optB88-vdW run on ordered W0.5Mo0.5O3 (space group P3m1), ordering with P3m1 symmetry, 67% of pairs unlike finished: calculated bandgap = 2.02 eV
HSE06+D3(BJ) run on C12H12CrO6 (space group R3), under an applied pressure of 1.5 GPa finished: calculated bandgap = 4.46 eV
HSE06 run on WAs2 (space group Cmc21), -1.5% axial strain in the [001] direction finished: calculated bandgap = 0.00 eV
DSH run on C7H4Cl2O (space group P21) finished: calculated bandgap = 5.26 eV
rev-vdW-DF2 run on Ga8TeSe4S3 (space group P3m1), at 1 GPa finished: calculated bandgap = 0.15 eV
revM06 run on ordered In0.2Al0.8Sb (space group Imm2) finished: calculated bandgap = 2.80 eV
PBEsol run on AlSiO3 (space group P-31m) finished: calculated bandgap = 5.16 eV
vdW-DF3-opt2 run on TaV2Si6 (space group C222), biaxially strained by +3% in the (001) plane, cell otherwise fixed finished: calculated bandgap = 0.00 eV